Computed values

- Au single atom on pristine GaS monolayer, free-standing, at its deepest site: r²SCAN+rVV10 distance from the sheet's mid-plane 0.00 Å, Bader charge of Au -1.17 e, Hirshfeld moment of Au 0.10 μB, net spin moment 1 μB, shortest Au-Ga distance 2.50 Å